bare Ru(0001), reaction SiMe3(NMe2) → C5H14NSi* + H* (by C-H scission; SiMe3(NMe2) = (dimethylamino)trimethylsilane), 1.01 nm² cell
functional: r2SCAN+rVV10
remark: not checked against measurements
reaction energy from the separated reactants to the adsorbed products, with the surface annealed: -2.25 eV